Simulation summary

r²SCAN+U predicts that Cu2Au2O5 (space group I41/a) has a formation enthalpy of -0.47 eV/atom.
r²SCAN gives SrMo2O7 (space group Cmc21) a formation enthalpy of -2.35 eV/atom.
r²SCAN predicts that Fe3RuAl4 (space group I4/mmm) has a formation enthalpy of -0.32 eV/atom.
r²SCAN gives Fe3Co4 (space group C2/m) a formation enthalpy of -0.14 eV/atom.
r²SCAN+rVV10 predicts that W2S5 (space group R3m) has a formation enthalpy of -0.59 eV/atom.
r²SCAN+U predicts that Fe3AsO6 (space group R3) has a formation enthalpy of -1.45 eV/atom.
r²SCAN gives Sr3NiPd5 (space group P-3m1) a formation enthalpy of -0.54 eV/atom.
r²SCAN gives BaHfTe2 (space group Cmcm) a formation enthalpy of -1.43 eV/atom.
r²SCAN gives Fe3Pt5 (space group Ibam) a formation enthalpy of -0.30 eV/atom.
r²SCAN predicts that W3MnSi8 (space group P4/mmm) has a formation enthalpy of -0.24 eV/atom.
r²SCAN predicts that Mg5Ga2O8 (space group P-3m1) (nonmagnetic calculation) has a formation enthalpy of -2.65 eV/atom.
r²SCAN gives La3ZrN4 (space group P63/mmc) a formation enthalpy of -1.48 eV/atom.
r²SCAN gives trisilicon tetranitride (Si3N4) (space group R-3) a formation enthalpy of -1.25 eV/atom. When Si3N4 (β, P63) is measured, the formation enthalpy is -827.8 kJ/mol.
r²SCAN gives NbGe3 (space group P-1) a formation enthalpy of -0.15 eV/atom.
r²SCAN+rVV10 gives ScIrS3 (space group P21/c) a formation enthalpy of -1.22 eV/atom.
r²SCAN+rVV10 gives Ti2SeS2 (space group P21/m) a formation enthalpy of -1.56 eV/atom.
r²SCAN gives GeIrF8 (space group C2/c) a formation enthalpy of -2.05 eV/atom.
r²SCAN predicts that ScAlCO (space group R-3m) has a formation enthalpy of -1.92 eV/atom.
r²SCAN gives ZrAuTl (space group P63/mmc) a formation enthalpy of -0.28 eV/atom.
r²SCAN+rVV10 gives Mn5CP2 (space group Pnma) a formation enthalpy of -0.42 eV/atom.
revTPSS gives antiperovskite Fe3ZnN a formation enthalpy of -0.09 eV/atom.
r²SCAN+U predicts that La2MgNiO5 (space group P21/m) has a formation enthalpy of -2.99 eV/atom.
r²SCAN predicts that Mo3Co (space group Pm-3n) has a formation enthalpy of 0.11 eV/atom.
r²SCAN predicts that W2RuC (space group P63/mmc) has a formation enthalpy of 0.10 eV/atom.
r²SCAN+rVV10 predicts that MoAu5P4 (space group P21/m) has a formation enthalpy of -0.15 eV/atom.
r²SCAN gives In2C (space group Pma2) (nonmagnetic calculation) a formation enthalpy of 0.04 eV/atom.
r²SCAN gives ScTiPt2 (space group Pmm2) a formation enthalpy of -1.16 eV/atom.
r²SCAN predicts that Nb3As (space group P42/n) has a formation enthalpy of -0.51 eV/atom.
r²SCAN predicts that strontium dicarbide (SrC2) (space group P2/c) has a formation enthalpy of -0.09 eV/atom. In the lab, SrC2 (tetragonal, I4/mmm) shows a formation enthalpy of -84.5 kJ/mol, or -0.292 eV/atom (298 K).
r²SCAN+U predicts that NiSiB2O6 (space group C2/c) has a formation enthalpy of -2.36 eV/atom.
r²SCAN gives TiCu2Au (space group Pmmn) a formation enthalpy of -0.22 eV/atom.
r²SCAN+rVV10 gives Ti4Te5 (space group C2/c) a formation enthalpy of -0.85 eV/atom.